Calculated properties

Compound, System, Functional, Result
CH3 on Rh(111) in the presence of preadsorbed acac (1.3 ligands/nm²), "1.57 nm² cell, acac: acetylacetonate", rev-vdW-DF2, closest C(ads)–Rh(surf) contact 2.26 Å; carbon–hydrogen bond length in the adsorbate 1.12 Å
CH3CHNCH3 adsorbed on Al/Rh-terminated RhAl(110), -, rev-vdW-DF2, closest C(ads)–Rh(surf) contact 2.16 Å; closest N(ads)–Al(surf) contact 1.93 Å; closest N(ads)–Rh(surf) contact 2.24 Å; d(C–C) in the adsorbate 1.52 Å; d_max(C-N) within the adsorbate 1.47 Å